Computed values

| formula | symmetry | functional | atomic volume [Å^3/atom] |
|---|---|---|---|
| PtPS | P213 | GGA-PBEsol | 16 |